Calculated properties

With r2SCAN+U+rVV10, we obtain for the sodium thallium manganese chloride NaTlMnCl₅ (C2/c, no. 15) an other spins edge below the valence band top of 0.20 eV and an other spins edge above the conduction band bottom of 2.87 eV.
With r2SCAN, we obtain for MgAu₅In₂ intermetallic (I4/mmm, no. 139) a states at the Fermi level of 0.28 per eV per atom.